r2SCAN+rVV10 gives a (102)-oriented surface of tetragonal CoGa₅Ti [P4/mmm] (nonmagnetic calculation) a work function of 4.46 eV.

r2SCAN meta-GGA predicts that cubic La₂O₇Pt₂ [Fd3̄m] has a density of 8.85 g/cm³, an energy above competing phases of 1 meV/atom and a cohesive energy of 5.68 eV/atom.

r2SCAN meta-GGA predicts that hexagonal BaMo₃N₆ [P6̄2m] (remark: the magnetic order is undecided) has a largest atomic moment of 0.17 μB, a magnetisation of 0.00 T, a size of the spin polarisation at Fermi level of 0.00 % and a lead of parallel spins over the best other order of -4 meV per magnetic atom.

r2SCAN+rVV10 predicts that monoclinic O₈RbTaV₂ [P2/c] has a formation energy of -2.69 eV per atom.